Calculations on hafnium zirconium titanium oxide (Hf$_2$ZrTiO$_8$) (Cmm2) (-2.4% biaxial strain in the (001) plane) with DFT (r2SCAN) yield a cell length a of 6.592 Å, a unit-cell edge length b of 6.614 Å, a c of 6.442 Å, a ρ of 7.380 g/cm^3, a mean nearest-neighbour distance of 1.994 Å and a minimum distance from Hf to its nearest neighbors of 2.022 Å.
With HSE06+D3(BJ), we obtain for GaSbOS$_2$ (P4/nmm) a computed band gap of 0.00 eV.